| formula | space group | case | method | remark | result |
|---|---|---|---|---|---|
| L12 Pd$_{3}$Au | Pm$\bar{3}$m | neutral vacancy on the Au sublattice, 32 atoms/cell | DFT (PBEsol) | doubtful | density of states within about 0.4 eV of the Fermi level 1.208 states/eV per atom |
| CoNiGe$_{2}$ | Pmc2$_{1}$ | (010) facet, film 5.9 angstroms in thickness | DFT (PBE) | - | density of states within about 0.2 eV of the Fermi level 0.463 states/eV per atom |
| FeNiB2 | Pmc21 | (010) surface, 3.9 Å film | MACE-MPA-0 (machine-learned potential) | - | surface energy 2.19 J/m2 |
| scheelite-type calcium selenate | - | neutral vacancy on the Ca sublattice, 24 atoms/cell | PBE+D4 | - | calculated widest gap near the Fermi level 3.580 eV; calculated gap between filled and empty levels 0.000 eV |
| SiO$_{2}$ (silicon(IV) oxide) | - | (001)-oriented film, ca. 9 Å thick, outermost oxygen exchanged for selenium | HSE06@PBE | - | ionization energy 7.19 eV |
| GeP (germanium monophosphide) | C2/m | 2D sheet, 2-layer-thick film | HSE06@PBE | - | electron affinity 3.89 eV |
| WSSe | P3m1 | 2D sheet, number of layers: 1 | HSE06@PBE | doubtful | electron affinity 3.65 eV |
| Cu$_{2}$As | P4/nmm | (001) facet, film 17.8 angstroms in thickness | DFT (PBEsol) | doubtful: it includes the strain energy of another functional's geometry | surface energy 0.88 J/m2 |
| BaSrTi2O6 | Fm-3m | - | DFT (PBE) | doubtful | hole mass (harmonic mean over directions) 1.190 m_e |
| Sn$_{4}$Se$_{3}$S$_{5}$ | Cm | 2D sheet, 2-layer-thick film | DFT (r2SCAN) | doubtful | electron affinity 5.36 eV |
| HfTi$_{2}$N$_{3}$ | P$\bar{3}$m1 | F at the N position (next to 6 Ti), site fraction 1/12 | PET-MAD-S 1.6 (machine-learned potential) | - | substitution energy -0.13 eV |
| Ge$_{2}$SSe | P2$_{1}$/m | 2D sheet, number of layers: 1 | DFT (r2SCAN) | doubtful | hole mass (harmonic mean over directions) 0.269 m_e |
| TaVO$_{5}$ | P2$_{1}$/m | - | PBEsol+U | - | calculated band gap 1.61 eV |
| ScInN2 | P4/mmm | Se substituting for N (next to 2 In and 4 Sc), 1 in 16 | DFT (LDA) | doubtful: it includes the strain energy of another functional's geometry | substitution energy 3.03 eV |
| Hf$_{3}$CN$_{2}$ | Immm | (010) facet, film 9.1 angstroms in thickness | DFT (PBE) | - | surface energy 1.54 J/m2 |
| chalcopyrite lithium indium ditelluride | - | neutral Li on the In site, 32 atoms/cell | vdW-DF-C09 | - | net spin moment of the cell 0.006 μB; largest spin moment on one atom 0.001 μB |